Simulation summary

Compound  measured  Theory  Calculated max. energy gap near E_F [eV]  Calculated ε(lowest unoccupied) − ε(highest occupied) [eV]
xenotime-type LuPO₄  band gap = 8.27 eV (approximate)  PBEsol  5.930  5.930